Computed values

| Formula | Case | Method | Remark | Result |
|---|---|---|---|---|
| (001) face of bare monoclinic HfO2 | ordered monolayer of the carboxylic acid C12H24O3 (R-COOH → RCOO* + H*, R = 11-hydroxyundecyl, H* on a surface anion) | r2SCAN+rVV10 on rev-vdW-DF2 geometries | not checked against measurements; the surface may rebuild to a lower form; a small difference, which magnifies errors; at one density or more, includes a rearrangement of the surface | reaction energy per added molecule (on going from 2.53 to 3.79 per nm², negative if favourable) -3.4 eV |
| bare Ta(110) surface | ordered monolayer of the thiol C12H10S (R-SH → RS* + ½ H2, R = biphenyl-4-yl) | BEEF-vdW on rev-vdW-DF2 geometries | not checked against measurements; a small difference, which magnifies errors; at one density or more, a packing with broken molecules is lower, so the layer may not last | reaction energy per added molecule (on going from 3.72 to 4.35 per nm², negative if favourable) -2.6 eV |
| pristine (1-102) face of the α polymorph of Al2O3 | ordered monolayer of the phosphonic acid C10H6F17O3P (R-PO(OH)2 → RPO3H* + H*, R = 1H,1H,2H,2H-perfluorodecyl, H* on a surface anion) | rev-vdW-DF2 | not checked against measurements; a small difference, which magnifies errors; at one density or more, protons moved, so the layer isn't quite the equation's product | reaction energy per added molecule (on going from 2.05 to 2.74 per nm², negative if favourable) -4.7 eV; reaction energy per added molecule (on going from 2.74 to 3.08 per nm², negative if favourable) -4.5 eV |
| adsorbate-free anatase TiO2(101) | ordered monolayer of the phosphonic acid C11H26NO3P (R-PO(OH)2 → RPO3H* + H*, R = 11-aminoundecyl, H* on a surface anion) | optB88-vdW on rev-vdW-DF2 geometries | not checked against measurements; a small difference, which magnifies errors | reaction energy per added molecule (on going from 2.58 to 3.45 per nm², negative if favourable) -3.3 eV |
| bare Cu(100) surface | ordered monolayer of the carboxylic acid C13H10O2 (R-COOH → RCOO* + ½ H2, R = biphenyl-4-yl) | BEEF-vdW on rev-vdW-DF2 geometries | not checked against measurements; a small difference, which magnifies errors | reaction energy per added molecule (on going from 3.94 to 4.51 per nm², negative if favourable) -0.9 eV; reaction energy per added molecule (on going from 4.51 to 5.26 per nm², negative if favourable) 1.6 eV |
| (-111) face of bare monoclinic ZrO2 | ordered monolayer of the thiol C11H24OS (R-SH → RS* + H*, R = 11-hydroxyundecyl, H* on a surface anion) | r2SCAN+rVV10 on rev-vdW-DF2 geometries | not checked against measurements; a small difference, which magnifies errors; at one density or more, protons moved, so the layer isn't quite the equation's product | reaction energy per added molecule (on going from 2.25 to 4.51 per nm², negative if favourable) -1.9 eV |
| bare Au(111) surface | ordered monolayer of the amine C8H19N (R-NH2 → RNH2*, R = octyl) | BEEF-vdW on rev-vdW-DF2 geometries | not checked against measurements; without the herringbone reconstruction; a small difference, which magnifies errors; at one density or more, not every molecule is bonded to the surface | reaction energy per added molecule (on going from 3.92 to 4.58 per nm², negative if favourable) -1.1 eV; reaction energy per added molecule (on going from 4.58 to 5.49 per nm², negative if favourable) -0.5 eV |
| bare tetragonal SrTiO3(001), SrO-ended | ordered monolayer of the sulfonic acid C18H38O3S (R-SO3H → RSO3* + H*, R = octadecyl, H* on a surface anion) | rev-vdW-DF2 | not checked against measurements; a small difference, which magnifies errors | reaction energy per added molecule (on going from 2.20 to 3.30 per nm², negative if favourable) -4.1 eV; reaction energy per added molecule (on going from 3.30 to 4.95 per nm², negative if favourable) -3.3 eV |
| bare Pt(111) surface | ordered monolayer of the amine C8H19N (R-NH2 → RNH2*, R = octyl) | optB88-vdW on rev-vdW-DF2 geometries | not checked against measurements; a small difference, which magnifies errors | reaction energy per added molecule (on going from 3.75 to 4.28 per nm², negative if favourable) -1.2 eV; reaction energy per added molecule (on going from 4.28 to 5.00 per nm², negative if favourable) -1.2 eV |
| bare Al(111) surface | ordered monolayer of the carboxylic acid C11H5F17O2 (R-COOH → RCOO* + ½ H2, R = 1H,1H,2H,2H-perfluorodecyl) | rev-vdW-DF2 | not checked against measurements; a thicker slab binds a little more weakly; a small difference, which magnifies errors | reaction energy per added molecule (on going from 2.42 to 2.90 per nm², negative if favourable) -2.7 eV; reaction energy per added molecule (on going from 2.90 to 3.63 per nm², negative if favourable) -2.3 eV |
| uncoated NiAl(110) substrate | ordered monolayer of the thiol C6HF5S (R-SH → RS* + ½ H2, R = pentafluorophenyl) | BEEF-vdW on rev-vdW-DF2 geometries | not checked against measurements; a small difference, which magnifies errors | reaction energy per added molecule (on going from 2.89 to 3.46 per nm², negative if favourable) -1.1 eV; reaction energy per added molecule (on going from 3.46 to 4.33 per nm², negative if favourable) -0.4 eV |